crystal  space group  system  functional  remark  result
W (110), bare  -  MoOF4 adsorbed, supercell area of 1.13 nm²  optB88-vdW//r2SCAN+rVV10  not checked against measurements; the adsorbed molecule has a nearly broken bond  ΔE_ads for the molecularly adsorbed state (negative = stable) -3.60 eV
an adlayer of atomic C on Co(0001)  -  0.85 nm² cell  optB88-vdW//rev-vdW-DF2  not checked against measurements  average formation energy per adsorbate with respect to CH4 and H2 gases, 1.2 adsorbates/nm² 1.88 eV
wurtzite-structure ZnO with 4.17% cation-site occupancy by scandium and 2.08% charge-compensating metal-site vacancies  -  fully relaxed, single Zn45Sc2O48 SQS, single domain  HSE  not checked against measurements; functionals disagree widely  piezoelectric modulus e33 1.54 C m⁻²
amorphous Ga-Zn oxide (Ga:Zn = 1:5)  -  Zn atom (bonded to 4 O; 3.52 Å from the defect) at an O vacancy holding one H (charge -1; as H on metal; the missing O was bonded to 4 Zn; nearest metals Zn at 1.7 Å, Zn at 2.1 Å, Zn at 2.2 Å, Zn at 2.7 Å and Ga at 3.1 Å)  r²SCAN  not checked against measurements; a learned potential made the glass; it may ionize in a larger cell; metals trap two of the electrons, and in HSE06 such forms are almost never as stable as charge +1; without the cell's charged background, about 0.2 eV higher per unit of positive charge; with the core hole its sign may differ  Zn 1s XPS binding energy shift (initial-state approximation) referenced to the mean of all Zn sites in the defect-free film 0.27 eV; defect-induced initial-state shift in the Zn 1s binding energy of the same atom 0.08 eV
the gas-phase reaction N(CH3)3 → N(CH3)2 + CH3  -  -  rev-vdW-DF2//PBE0-D3(BJ)  -  reaction enthalpy at 298 K 322.8 kJ/mol
freestanding Al2O3 thin film with (001) surfaces and 6 cation layers derived from the bulk θ structure (C2/m)  -  ε∥ = -2% (biaxial), both faces clean, (hkl) in the 11.8 × 2.9 × 5.6 Å setting  HSE06 on r2SCAN+rVV10 geometries  not checked against measurements  E_surf (mean of both faces, relative to the equally strained crystal) 2.2 J m-2; energy relative to the bulk α (corundum, R-3c) phase without strain 447.4 meV per cation; energy of the equally strained crystal that it was cut from relative to the bulk α (corundum, R-3c) phase without strain 74.4 meV per cation; magnitude of the vacuum-level offset between the two faces 0.00 eV
H2SO4-induced splitting of In(OH)2(H2O)-OIn(OH)2(H2O) (In2O3 model cluster) at its In–O bond under aqueous conditions  -  3 extra explicit H2O, [preassociated etchant] = 1 M, via initial coordination of the entering group to the metal  B3LYP-D4/C-PCM  this method missed its lab check; the metal has fewer neighbors than in many solids, so may react far more easily than its film; the metal may hold too few waters; ωB97M-V's barriers on metals are below measured ones; forms with a further bridge, which can be much lower, were left out  Gibbs free energy at 25 °C of the upper point relative to the lower point (points taken from the ωB97M-V barrier) 46.9 kJ/mol
Si-terminated IrSi(011) bearing a SiCl adlayer (axes b < a < c)  -  A = 1.57 nm²  RPBE//rev-vdW-DF2  not checked against measurements; the surface itself rearranges; at best metastable in rev-vdW-DF2  Ē_f per adsorbate (θ = 10.8 nm⁻², zero of energy: SiH4(g), HCl(g), H2(g)) -0.52 eV
SiH(a) → H(a) + Si(a) on the Mo5Si3(110) surface terminated by Si  -  -  RPBE//rev-vdW-DF2  -  barrier height from the adsorbed reactant to the transition state 0.26 eV
glassy InGaZnO4  -  O atom (neighbours Ga at 1.86 Å (which has 4 O), Ga at 1.87 Å (4 O), Ga at 2.05 Å (5 O), Zn at 2.17 Å (4 O)), defect-free, melt-quenched sample 7, broadened by 1 eV, energy scale aligned to the experimental peak of ZnO  r2SCAN with a full core hole  such values missed their lab check; a learned potential made the glass  oxygen K-edge XAS onset (0.25 Mb cross-section threshold) 533.11 eV; intensity-weighted mean energy of the O K-edge absorption (528–548 eV) 538.81 eV; energy of the sole O K-edge XANES peak 535.6 eV
pristine RuAl(110)  -  surface Ru atom (bonded to 6 Al and 4 Ru, and to 2 C of the adsorbate; 0.2 Å above the adsorbate-free surface's top heavy atom) beside reacted MgCp2 (split into C5H5Mg (on Al and Ru) and C5H5 (on Ru)), areal coverage of 1.00 per square nanometer  PBEsol ΔSCF on r2SCAN+rVV10 geometries  its lab check passed, but had no case like this; other products may be lower  Ru 3d5/2 core-level shift with respect to the substrate line 0.29 eV
Al(C2H5)3 adsorbed on a NiAl(110) surface terminated by aluminum and nickel and already carrying 1.8 cyclopentadienyl ligands per square nanometer  -  A = 1.64 nm²  RPBE//rev-vdW-DF2  the same calculation in rev-vdW-DF2 missed its lab check on clean surfaces  ΔE_ads (negative for stable adsorption) 0.53 eV
the hcp Ti(0001) / hcp Ru(0001) junction  -  listed from the bottom up, matched at 13:16 surface cells, strained by up to 1.1%, each crystal's close-packed rows turned from the last one's by 14°  GGA-PBEsol  the same calculation in r2SCAN missed its lab check; an idealized interface  W_adh, Ru on Ti 5.29 J m-2
amorphous ternary oxide containing gallium and zinc in a mole ratio of 5 to 1  -  Ga atom (neighbours O at 1.86, 1.87, 1.88 and 1.89 Å; nearest metal Ga at 3.00 Å; 2.06 Å from the defect) at an O vacancy (charge +1; the missing O was bonded to 3 Ga; nearest metals Ga at 1.7 Å, Ga at 1.9 Å, Ga at 2.1 Å, Ga at 2.8 Å and Zn at 3.1 Å)  r²SCAN  a learned potential made the glass; this form is never the stable one in HSE06  site-projected s spin magnetisation (PAW sphere) 0.003 electrons; atomic p spin population (PAW sphere) 0.002 electrons; d-orbital spin population in the atom's PAW sphere 0.003 electrons
Mo(CO)(NO) adsorbed on Mo(321)  -  -  rev-vdW-DF2  some starts fell apart, so it may be short-lived  Bader charge on the adsorbate (net) -1.92 e; ΔΦ (after minus before adsorption) at one adsorbate per 1.11 nm² 0.43 eV; largest harmonic frequency of the adsorbed species 1103 cm^-1
gaseous 1-isopropylcyclopentadiene (iPrCpH)  -  C atom (bonded to H and 2 C; C-C 1.35 to 1.46 Å; the higher in binding energy of 2 such), isolated molecule  r2SCAN+rVV10  -  length of the C–H bond 1.08 Å
a-HfO2 (6.7 OH/nm²)  -  surface Hf atom (bonded to 6 O, and to S of the adsorbate; 3.3 Å below the adsorbate-free surface's top heavy atom) beside intact adsorbed HexSH, areal coverage of 0.84 per square nanometer  HSE06 ΔSCF on r2SCAN+rVV10 geometries  its lab check passed, but had no case like this; one small patch, and a learned potential made the glass; its calibration, in a metal, may not carry over; less sure for a transition metal in a compound  EB(Hf 4f7/2) (adsorbate-free surface E_vac = 0, calibrated to one experimental line) 20.70 eV
tetragonal (P42/nmc) phase of ZrO2 doped with Yb on 6.25% of cation sites, with 1.56% of the O sites vacant for charge compensation  -  zero external stress, random alloy modelled by one Zr30Yb2O63 SQS  GGA-PBEsol  the same calculation in r2SCAN+rVV10 missed its lab check  relative energy (polar Pca2_1 phase = 0) -0.1 meV per formula unit
Pca2_1 HfO2:(La,Ge) with 12.5% La and 6.25% Ge on the cation sublattice and 3.12% charge-compensating V_O on the O sublattice  -  zero external stress, random alloy modelled by one Hf26La4Ge2O62 SQS  r2SCAN+rVV10  the polar phase is strongly distorted  cell volume divided by the number of cation sites 34.60 Å3; average polar distortion amplitude per anion, measured from the fluorite positions 0.164 Å
MgO  Fm-3m  interstitial hydrogen atom, charge 0, spin 1/2, about Td symmetry, nucleus: Mg with 6 O at 2.06 to 2.11 Å, 3.51 Å from the atom with the most spin, mean of 12 alike  HSE  this charge is never the stable one; the isotropic part lacks core polarization  smallest-magnitude principal value of the ²⁵Mg hyperfine tensor -0.39 MHz; intermediate-magnitude principal value of the ²⁵Mg hyperfine tensor -0.49 MHz; largest-magnitude ²⁵Mg A-tensor eigenvalue -0.90 MHz
pristine NiO(100) surface  -  reaction Ni* + BCl3(g) → [1 B in Ni's place, with 1 Cl adsorbed]* + NiCl2(g) at a top Ni atom (originally bonded to 5 O), cell area 1.38 nm²  HSE06-D3(BJ)//r2SCAN+rVV10  not checked against measurements  ΔE_conv 0.28 eV
HfN  Fm-3m  vacancy-assisted zinc migration, substitutional on the N site, paired with a N vacancy, chemical potentials limited by the elemental phases or spontaneous vacancy formation, competing compounds neglected  optB86b-vdW on r2SCAN geometries  the same calculation in r2SCAN missed its lab check; diffusion in real samples may be far faster  diffusion activation energy at the equilibrium vacancy concentration under Hf-rich conditions 3.20 eV; diffusion activation energy at the equilibrium vacancy concentration under N-rich conditions 4.86 eV
Zr-doped antipolar orthorhombic HfO2 (Pbca, 50% cation substitution, dopants filling neighboring cation planes one after another, planes normal to the polar-phase b axis)  -  σ = 0, Hf16Zr16O64 supercell  r2SCAN+rVV10  -  mean net Bader charge of Zr 2.69 e; mean net Bader charge of Hf 2.73 e; mean net Bader charge of O -1.36 e
vanadium–hafnium neutral-atom pair in isolation  -  lowest state identified, atoms colliding head-on, vs. initial relative kinetic energy  scalar-relativistic PBE0  not checked against measurements  distance of closest approach at 300 eV 0.833 Å; distance of closest approach at 1000 eV 0.619 Å; distance of closest approach at 3000 eV 0.4451 Å